Task: estimate the DFT-PBEsol result for tetragonal AgY4 (I4/m, #87).
Answer: electronic density of states near the Fermi level (within about 0.4 eV) 1.281 states/eV per atom

Task: estimate the r²SCAN+D3(BJ) result for a neutral Zr-on-Se antisite (4-fold site) in ScZr4Se8 (R-3m) (26-atom cell).
Answer: electronic density of states near the Fermi level (within about 0.4 eV) 0.460 states/eV per atom